With r2SCAN+rVV10, we obtain for CrN(100) [Fm-3m] on a Te(10-10) [P3₁21] substrate a work of separation of 0.70 J/m², a shortest distance across of 2.52 Å and an interface dipole of -0.25 eV.

With r2SCAN+rVV10, we obtain for Ti₂AlN(0001) [P6₃/mmc] on an InAs(111)A [F-43m] substrate a shortest distance across of 2.59 Å and an interface dipole of 0.76 eV.

Calculations on 1L-ZrSe₂/1L-WTe₂ with HSE06 with r2SCAN's spin-orbit shift (remark: unreliable, as it has next to no gap) yield a theoretical lower sheet's gap of 1.139 eV and a theoretical upper sheet's gap of 1.075 eV.

With r2SCAN+rVV10, we obtain for R-3m PdCoO2(01-12) on I-4 Ni3P(110) a work of separation of 1.93 J/m², a shortest distance across of 1.85 Å and a contact potential of 0.12 eV.

Calculations on a-HfO₂ covered by crystalline TiVN₂, interfacial oxygen 4.5 nm⁻² with r²SCAN (remark: a learned potential made the glass; this method failed its lab check) yield an effective work function of 5.364 eV.

Calculations on P63/mmc Cd(0001) on I-42d AgAlS2(110) with r2SCAN+rVV10 with HSE06 band edges (remark: this method failed a lab check: a barrier's change between two metals on one substrate) yield an electron barrier of 1.28 eV and a hole barrier of 1.92 eV.

Calculations on Ti₃AlC(100) [Pm-3m] on an AgIn₅Se₈(001) [P-42m] substrate with r2SCAN+rVV10 yield a shortest distance across of 2.58 Å and an interface dipole of -0.97 eV.

With r²SCAN, we obtain for the TiGe₂/4H-SiC(0001) contact an interface energy of 1.47 J/m².